O_i in amorphous InGaZnO4 generated with a cooling rate of 270 K/ps, per-site values, averaged by DD-PBE0 (remark: a learned potential made the glass; not checked against measurements; it may sooner change its charge at some sites; a lower hop is often missed) -> lowest single-hop barrier (charge -2, the spare oxide ion moves on) 0.80 eV